According to r2SCAN, a-In-Hf-Zn-O (In:Hf:Zn = 3:1:2) containing an H_i defect (18 sampled electron trap sites, E<sub>F</sub> at the CBM) (remark: a learned potential made the glass; not checked against measurements) has a fraction of sites with stable charge state +1 of 100 %.